Computed values

| Formula | Space group | Case | Method | Remark | Result |
|---|---|---|---|---|---|
| β-WP2 | - | +4.5% shear strain between [010] and [100] | DFT (r2SCAN) | - | resistivity at 300 K 34.9 μΩ cm |
| Sn3Se2 | I4/mmm | - | hybrid DFT (HSE06) | - | calculated band gap 0.00 eV |
| Cu2 Ga1 Lu1 S4 | I-4 | - | DFT (r2SCAN) | - | energy of formation -1.05 eV per atom |
| Pt2 S2 Se4 Ti1 | P3m1 | at 4 GPa | HSE06+D3(BJ) | - | density of states within about 0.2 eV of the Fermi level 0.151 states/eV per atom |
| half-Heusler MgCuSb | - | on the lattice of MgRhSb | DFT (LDA) | without LO-TO splitting | top optical phonon 215 cm⁻¹ |
| Cu5 Sb1 Zr1 | P4/mmm | - | DFT-PBEsol | - | lowest optical phonon at the zone centre (negative if imaginary) 56.66 cm⁻¹ |
| Hf2 N6 Ti3 Zr1 | P-3m1 | - | hybrid DFT (HSE06) | - | density of states within about 0.4 eV of the Fermi level 0.323 states/eV per atom |
| Al3 Au1 P4 | P3m1 | - | GFN1-xTB (tight binding) | - | volume 21.4 Å³ per atom |